First-principles data

PW91 gives Ag$_{5}$CuIn$_{2}$ in Pmm2 a density of electronic states g(E) within roughly 0.2 eV on either side of the Fermi level of 0.340 states/eV per atom. PBEsol predicts that a two-dimensional crystal of MoReS$_{2}$Se$_{2}$ has a density of electronic states g(E) within roughly 0.2 eV on either side of the Fermi level of 0.511 states/eV per atom. PBEsol predicts that WAlB$_{3}$ in Cm (at the lattice parameters of CrAlB$_{3}$) has a density of electronic states g(E) within roughly 0.2 eV on either side of the Fermi level of 0.095 states/eV per atom. rSCAN gives R8 Ge in R-3 a density of electronic states g(E) within roughly 0.2 eV on either side of the Fermi level of 0.085 states/eV per atom. LDA gives Ta$_{2}$VW$_{3}$ in Cmmm a density of electronic states g(E) within roughly 0.2 eV on either side of the Fermi level of 0.733 states/eV per atom. r2SCAN+D3(BJ) predicts that ordered SnS$_{0.5}$Se$_{1.5}$ in P3m1 has a density of electronic states g(E) within roughly 0.2 eV on either side of the Fermi level of 0.326 states/eV per atom. LDA gives NiFe in Pm$\bar{3}$m (at p = 2.5 GPa) a density of electronic states g(E) within roughly 0.2 eV on either side of the Fermi level of 1.549 states/eV per atom, a spin polarisation in the vicinity of the Fermi level of -83.75 % and a maximum spin magnetic moment on a single atom of 2.600 Bohr magnetons. Experiment gives Fe0.5Ni0.5 (alloy, Fm-3m) at ambient pressure an ordered moment of 2.6 μB (for Fe, neutron diffraction and magnetometry). r2SCAN predicts that SrZn$_{2}$Si$_{2}$ in P$\bar{3}$m1 has a density of electronic states g(E) within roughly 0.2 eV on either side of the Fermi level of 0.549 states/eV per atom. r2SCAN+D3(BJ) predicts that MoReTe$_{4}$ in Cm has a density of electronic states g(E) within roughly 0.2 eV on either side of the Fermi level of 0.383 states/eV per atom. PBE+D3(BJ) gives CuSnO$_{2}$ in P4mm a density of electronic states g(E) within roughly 0.2 eV on either side of the Fermi level of 0.433 states/eV per atom, a Fermi velocity averaged over the Fermi surface of 3.305 10⁵ m/s, a Hill-averaged shear modulus G$_{H}$ of 15.88 GPa, an isotropic Young's modulus in the Voigt–Reuss–Hill (VRH) scheme of 41.85 GPa, a C$_{11}$ of 140.7 GPa and a C$_{12}$ of 86.90 GPa. RPBE gives Sr$_{2}$TiNbO$_{6}$ in P4/mmm (biaxially strained by -3% in the (001) plane) (remark: doubtful: the k-mesh, or the interpolation on it, may be too coarse) a density of electronic states g(E) within roughly 0.2 eV on either side of the Fermi level of 0.199 states/eV per atom. SCAN predicts that TaSi$_{2}$C$_{3}$ in P3m1 (uniaxial strain ε = +3% along [0001]) has a density of electronic states g(E) within roughly 0.2 eV on either side of the Fermi level of 0.383 states/eV per atom. optB88-vdW predicts that TiMoS$_{4}$ in P$\bar{6}$m2 (uniaxial strain ε = -0.5% along [1$\bar{1}$00]) (remark: doubtful) has a density of electronic states g(E) within roughly 0.2 eV on either side of the Fermi level of 0.175 states/eV per atom. r2SCAN predicts that CuMg$_{4}$As$_{3}$ in P$\bar{6}$m2 has a density of electronic states g(E) within roughly 0.2 eV on either side of the Fermi level of 0.100 states/eV per atom. PBEsol predicts that NbMo$_{2}$ in P$\bar{3}$m1 has a density of electronic states g(E) within roughly 0.2 eV on either side of the Fermi level of 0.875 states/eV per atom and a Fermi velocity averaged over the Fermi surface of 5.899 10⁵ m/s. PBEsol predicts that CoSe in P6$_{3}$/mmc has a density of electronic states g(E) within roughly 0.2 eV on either side of the Fermi level of 0.932 states/eV per atom and a Fermi velocity averaged over the Fermi surface of 3.557 10⁵ m/s. r2SCAN predicts that AgNiAsBr in R3m (at p = 3 GPa) has a density of electronic states g(E) within roughly 0.2 eV on either side of the Fermi level of 0.635 states/eV per atom and a Fermi velocity averaged over the Fermi surface of 3.336 10⁵ m/s. PBEsol+D3(BJ) predicts that Sn3Se4Te2 in P-3m1 (-2% biaxial strain in the (0001) plane) (remark: doubtful: the k-mesh, or the interpolation on it, may be too coarse) has a density of electronic states g(E) within roughly 0.2 eV on either side of the Fermi level of 0.301 states/eV per atom. PBE predicts that VBC in P$\bar{6}$m2 (biaxially strained by -1.2% in the (11$\bar{2}$0) plane) has a density of electronic states g(E) within roughly 0.2 eV on either side of the Fermi level of 0.595 states/eV per atom and a Fermi velocity averaged over the Fermi surface of 4.650 10⁵ m/s. RPBE predicts that Ag in Fm-3m has a density of electronic states g(E) within roughly 0.2 eV on either side of the Fermi level of 0.285 states/eV per atom and a Fermi velocity averaged over the Fermi surface of 13.71 10⁵ m/s. r2SCAN+rVV10 gives CuZnO$_{2}$ in Cm (at p = 12 GPa) a density of electronic states g(E) within roughly 0.2 eV on either side of the Fermi level of 0.672 states/eV per atom. LDA gives HfTa$_{2}$C$_{2}$Si in P3m1 ([0001]–[1$\bar{1}$00] shear strain: +4.5%) a density of electronic states g(E) within roughly 0.2 eV on either side of the Fermi level of 0.419 states/eV per atom. WC gives ordered Pt$_{2}$Ge$_{0.5}$Si$_{0.5}$ in C2/m (at p = 1.5 GPa) a density of electronic states g(E) within roughly 0.2 eV on either side of the Fermi level of 0.248 states/eV per atom. PBE predicts that Nb$_{6}$PtPd in P4/mmm (biaxially strained by -0.5% in the (110) plane) has a density of electronic states g(E) within roughly 0.2 eV on either side of the Fermi level of 1.040 states/eV per atom, an elastic strain energy of 0.992 meV atom⁻¹ and a mean in-plane stress σ$_{∥}$ (positive = tensile) of -1.376 GPa.